First-principles data

triclinic Ba15HfO48Ti12Zr4 (P1); r²SCAN; density: 6.08 g/cm³; energy above competing phases: 33 meV/atom; cohesive energy: 6.58 eV/atom